DFT results

r2SCAN meta-GGA predicts that Ca substituting for Mg in Mg4P6N12S (I-43m) (1 in 8) has a lattice constant a of 8.330 Å, a mean distance from the doped site to its 3 nearest neighbours of 2.287 Å and a change in volume per atom of 1.624 %.

r2SCAN meta-GGA gives Cu_Al (11-fold site) in δ-Al3Pd2 (P-3m1) (5.56% Cu) a lattice constant a of 4.204 Å, a lattice constant c of 5.172 Å, a mean distance from the doped site to its 11 nearest neighbours of 2.772 Å and a change in volume per atom of -0.367 %.

GGA-PBEsol gives ordered Cd0.2Hg0.4Zn0.4Te (Cm) a lattice constant a of 7.746 Å, a lattice constant b of 4.472 Å and a lattice constant c of 18.50 Å.

r2SCAN meta-GGA gives As_Ir in L12 Ir3V (1 in 24) a lattice constant a of 3.814 Å, a mean distance from the doped site to its 12 nearest neighbours of 2.737 Å and a change in volume per atom of 0.326 %.